First-principles data

HSE06+D3(BJ) run on ordered In0.25Ga0.75Te0.25Se0.75 [P3m1, #156], neutral In antisite on the Te site, 32 atoms per supercell (remark: doubtful: the moment doesn't fit the electron count, so bands are partly filled on this k-mesh) finished: calculated energy separation between the highest filled and lowest empty states = 0.000 eV, total magnetization of the cell = 1.5 Bohr magnetons, largest local magnetic moment (spin contribution) = 0.299 Bohr magnetons
AM05 run on ordered Ga0.8Al0.2As0.8Sb0.2 [R3m, #160], Sn substitutional on Al, substitution level 1/4 finished: calculated energy separation between the highest filled and lowest empty states = 0.000 eV
HSE06 run on CuSeO4 [C2/c], Ta substituting for Se, 1 in 6 finished: calculated energy separation between the highest filled and lowest empty states = 0.102 eV, total magnetization of the cell = 5 Bohr magnetons, largest local magnetic moment (spin contribution) = 0.769 Bohr magnetons
HSE06 run on CuInAl4O8 [F-43m] finished: calculated energy separation between the highest filled and lowest empty states = 1.636 eV
HSE06 run on Ba2OsHO6 [Cm], neutral O vacancy (site 4 of 5), 30-atom cell (remark: not the ground state) finished: calculated energy separation between the highest filled and lowest empty states = 1.240 eV, total magnetization of the cell = 5 Bohr magnetons, largest local magnetic moment (spin contribution) = 1.246 Bohr magnetons
HSE06 run on ordered Hf0.5Zr0.5STe, Sb substitutional on Te in a sheet, 12.5% Sb-doped finished: calculated energy separation between the highest filled and lowest empty states = 0.000 eV
PBEsol run on MgO8Ta2Zr [P2, #3], P substitutional on O (site 2 of 4), substitution level 1/16 finished: calculated energy separation between the highest filled and lowest empty states = 0.205 eV
LDA run on ordered Sn0.8Ge0.2S0.8Se0.2 [Cm, #8], Sb substitutional on Sn (site 1 of 4), substitution level 1/12 finished: calculated energy separation between the highest filled and lowest empty states = 0.000 eV
SCAN0 run on K2BaSnI6 [R3], Ca substituting for K (site 1 of 2), 1 in 6 finished: calculated energy separation between the highest filled and lowest empty states = 2.687 eV, total magnetization of the cell = 1 Bohr magnetons, largest local magnetic moment (spin contribution) = 0.379 Bohr magnetons
HSE06 run on ordered Cs2K0.5Li0.5FeF6 [R-3m, #166], Pb substitutional on Fe, substitution level 1/4 finished: calculated energy separation between the highest filled and lowest empty states = 1.393 eV, total magnetization of the cell = 16 Bohr magnetons, largest local magnetic moment (spin contribution) = 4.240 Bohr magnetons
HSE06 run on zinc-blende GaN [F-43m], V substituting for Ga, 1 in 16 finished: calculated energy separation between the highest filled and lowest empty states = 2.106 eV, total magnetization of the cell = 2 Bohr magnetons, largest local magnetic moment (spin contribution) = 1.846 Bohr magnetons
HSE06 run on As6Ga7Sb [Imm2, #44], neutral Ga antisite on the As site (site 3 of 3), 28 atoms per supercell finished: calculated energy separation between the highest filled and lowest empty states = 0.000 eV
r²SCAN run on GeO8TiZr2 [P2, #3], Bi substitutional on Ge, substitution level 1/4 finished: calculated energy separation between the highest filled and lowest empty states = 0.421 eV
HSE06 run on Li2CuO2 [C2/m], Se substituting for O, 1 in 12 finished: calculated energy separation between the highest filled and lowest empty states = 1.975 eV, total magnetization of the cell = 6 Bohr magnetons, largest local magnetic moment (spin contribution) = 0.717 Bohr magnetons
PBEsol run on monoclinic AlNbO4 [C2/m], Ru substituting for Nb, 1 in 6 finished: calculated energy separation between the highest filled and lowest empty states = 0.644 eV
SOGGA run on Ba2RuN2 [I4/mmm] finished: calculated energy separation between the highest filled and lowest empty states = 0.000 eV
DD-r2SCANH run on AlO6Sc3 [Cmc2_1, #36], N substitutional on O (site 2 of 4), substitution level 1/24 finished: calculated energy separation between the highest filled and lowest empty states = 3.941 eV, total magnetization of the cell = 1 Bohr magnetons, largest local magnetic moment (spin contribution) = 0.545 Bohr magnetons
HSE06 run on Hg3SeTe2 [P3m1, #156], I substitutional on Te (site 3 of 4), substitution level 1/16 finished: calculated energy separation between the highest filled and lowest empty states = 0.000 eV
GW (G0W0 from PBE) run on Ag2BiO3 [Pnn2, #34] finished: calculated energy separation between the highest filled and lowest empty states = 1.118 eV
B3LYP run on B2O6PbRa [R-3, #148], neutral native O interstitial, 40 atoms per supercell finished: calculated energy separation between the highest filled and lowest empty states = 1.973 eV, total magnetization of the cell = 2 Bohr magnetons, largest local magnetic moment (spin contribution) = 0.850 Bohr magnetons
PBEsol run on HgZn3S3Te [P3m1] finished: calculated energy separation between the highest filled and lowest empty states = 0.000 eV
HSE06 run on Ca5VO6 [C2/m], neutral Ca vacancy (site 2 of 3), 36-atom cell (remark: not the ground state) finished: calculated energy separation between the highest filled and lowest empty states = 2.482 eV, total magnetization of the cell = 7 Bohr magnetons, largest local magnetic moment (spin contribution) = 2.461 Bohr magnetons
r2SCAN+rVV10 run on Br2I2Pt [C2/m, #12], Te substitutional on Br, substitution level 1/10 finished: calculated energy separation between the highest filled and lowest empty states = 0.076 eV
HSE06 run on MgHfIr2 [P4/mmm], Cd substituting for Mg, 1 in 8 finished: calculated energy separation between the highest filled and lowest empty states = 0.000 eV
HSE06 run on ordered AlAs0.125Sb0.875 [P3m1, #156], Cd substitutional on Al (site 6 of 8), substitution level 1/32 finished: calculated energy separation between the highest filled and lowest empty states = 0.000 eV
CAM-B3LYP run on BiO4V [C2, #5], Pb substitutional on Bi, substitution level 1/4 finished: calculated energy separation between the highest filled and lowest empty states = 4.099 eV, total magnetization of the cell = 1 Bohr magnetons, largest local magnetic moment (spin contribution) = 0.185 Bohr magnetons
optB88-vdW run on Ag2HgSnTe4 [I-42m], neutral Te vacancy, 32-atom cell finished: calculated energy separation between the highest filled and lowest empty states = 0.023 eV
HSE06 run on BeHg3Zn2Te6 [Cm], neutral Zn vacancy (site 2 of 2), 36-atom cell finished: calculated energy separation between the highest filled and lowest empty states = 0.000 eV
DD-RSH-CAM run on pyrite-type SnO2 [Pa-3], Si substituting for O, 1 in 16 finished: calculated energy separation between the highest filled and lowest empty states = 1.750 eV
HSE03 run on Mo2S2SeTe [P-6m2], I substituting for Se, 1 in 6 finished: calculated energy separation between the highest filled and lowest empty states = 0.000 eV, total magnetization of the cell = 0.999 Bohr magnetons, largest local magnetic moment (spin contribution) = 0.257 Bohr magnetons
LC-ωPBE run on Ag3O8PdSc3 [C2/m, #12], Cd substitutional on Ag (site 2 of 2), substitution level 1/6 finished: calculated energy separation between the highest filled and lowest empty states = 0.000 eV, total magnetization of the cell = 1 Bohr magnetons, largest local magnetic moment (spin contribution) = 0.379 Bohr magnetons
AM05 run on AlBaIrO6 [P312, #149], neutral Ar interstitial, 54 atoms per supercell finished: calculated energy separation between the highest filled and lowest empty states = 0.000 eV